With r²SCAN+rVV10, we obtain for Sr2CaTi3O9 (space group P4/mmm) a calculated band gap of 2.28 eV.
With r2SCAN, we obtain for the (110) surface of YTh3N (space group Pm-3m) a surface energy γ of 1.25 J/m2.
With r2SCAN, we obtain for LiSr4B3N6 (space group Im-3m) a mass per unit volume of 3.81 g/cm^3, a decomposition energy (negative if stable) of -39 meV per atom and a cohesive energy of the solid of 5.28 eV/atom. In experiments on it, the density is 3.797 g/cm³ (cubic, X-ray density).
Calculations on NaGdO2 (space group R-3m) with HSE06 yield a calculated direct band gap of 5.64 eV.
With r2SCAN, we obtain for MnPdGe (space group Pnma, No. 62) a formation energy of -0.38 eV/atom.
With GW (G0W0 from r²SCAN), we obtain for K2TiSi3O9 (space group P63/m) a calculated band gap of 6.47 eV.
With r2SCAN, we obtain for Zr15WO32 (space group P1) a shear modulus of 93 GPa and a modulus of elasticity of 242 GPa.
With a fit to the RPA's screening (on r²SCAN's bands), we obtain for chalcopyrite MgSnP2 a range-separation parameter of the model dielectric function of 1.17 Å⁻¹.
Calculations on LuSn3 (space group Cmcm) with r2SCAN yield a mass per unit volume of 8.56 g/cm^3, a decomposition energy (negative if stable) of 18 meV per atom, a cohesive energy of the solid of 3.89 eV/atom and a N(EF) of 0.34 per eV per atom.
With r²SCAN+rVV10, we obtain for SmRhBi (space group Pnma) a formation energy of -0.85 eV/atom.
With PBEsol, we obtain for ZrCoP (space group Pnma, No. 62) a formation energy of -1.28 eV/atom.
Calculations on the Gd3Ni7B2 (10-10) surface (space group P6_3/mmc, No. 194) with r2SCAN yield a surface energy γ of 1.65 J/m2.